YNi4P2 in R-3m | r2SCAN | ρ × λ (worst axis) 29.6 ×10⁻¹⁶ Ω m²
tetragonal Ca2Pt4GaSn3 in P-4m2, no. 115 | r2SCAN | ρ × λ (worst axis) 48.5 ×10⁻¹⁶ Ω m²
monoclinic Sr3Pt4In7 in C2/m, no. 12 | r2SCAN | ρ × λ (worst axis) 34.5 ×10⁻¹⁶ Ω m²
RhIr2Pt in R3m | r2SCAN | ρ × λ (worst axis) 6.24 ×10⁻¹⁶ Ω m²